Computed values

1. SnGeSi2O8 [C2]: r²SCAN formation energy -2.32 eV/atom
2. (10-11)-oriented trigonal tellurium surface, film thickness 9.5 Å: HSE calculated band gap 0.36 eV; vs expt.: bulk Te (P3121): band gap = 0.33 eV (298 K)
3. Ba2ZnO3 [C2/c], (001) surface, 6.2 Å film: DFT-LDA electron affinity 1.42 eV
4. CdZn5S2O4 [P3m1]: SevenNet-0 (machine-learned potential) formation energy -1.07 eV/atom
5. cubic lead(II) telluride (PbTe) [No. 225], bismuth on the tellurium site, 1/16 substitution: BLYP (remark: doubtful: it includes the strain energy of another functional's geometry) substitution energy 1.62 eV
6. NbNO [I41md], (110) surface, 5.6 Å film: GGA-PBE electron affinity 4.49 eV
7. monoclinic HfSnTeS3 [No. 6]: r2SCAN+D3(BJ) formation energy -1.01 eV/atom
8. monoclinic WMoS2Se2 [No. 6], freestanding sheet, thickness of 2 layers: r2SCAN+rVV10 (remark: doubtful) ionization energy 5.98 eV
9. (110)-oriented tetragonal RuIr surface [No. 123], film thickness 5.7 Å: GGA-PBE density of states within about 0.2 eV of the Fermi level 1.448 states/eV per atom
10. Ta2O5 [Pmmn], (100) surface, 9.7 Å film: GGA-PBE surface energy 0.72 J/m2
11. GeSb2SeTe3, lead on the antimony site (site 2 of 2) in a sheet, at an equibiaxial in-plane strain of +1%, 1 of every 8 replaced: GGA-PBE (remark: doubtful) net spin moment of the cell 0.000 μB, largest spin moment on one atom 0.000 μB
12. monoclinic YAl5N6 [No. 12]: PET-MAD-S 1.6 (machine-learned potential) formation energy -1.40 eV/atom